Simulation summary

crystal	space group	system	theory	remark	Be site-projected magnetic moment inside the PAW augmentation sphere, defect charge +1 [μB]
monoclinic ZrO2	P21/c	Be on Zr's site	r²SCAN	this charge state isn't settled	-0.01